| formula | system | theory | remark | oxygen-17 quadrupolar coupling C_Q [MHz] | quadrupolar asymmetry parameter η<sub>Q</sub> |
|---|---|---|---|---|---|
| amorphous InGaZnO4 (cooled at 270 K/ps) | O atom (bonded to 3 In; 2.24 Å from the defect) at an O vacancy holding one H (charge -1; as H on metal; the missing O was bonded to 2 In and 1 Ga; nearest metals Zn at 1.7 Å, In at 2.0 Å, In at 2.5 Å, Zn at 3.0 Å and Ga at 3.5 Å) | DFT (r2SCAN) | such values missed their lab check; a learned potential made the glass; it may ionize in a larger cell; metals trap two of the electrons, and in HSE06 such forms are almost never as stable as charge +1 | 5.59 | 0.25 |